{"compound": "ordered Zn0.5Cd0.5Al1.5Ga0.5O4", "space_group": "P-1", "method": "DFT (PBEsol)", "formation energy [eV atom⁻¹]": -2.23}
{"compound": "Pd1 Sb2 Sn1", "space_group": "Cmmm", "method": "DFT (r2SCAN)", "formation energy [eV atom⁻¹]": -0.12}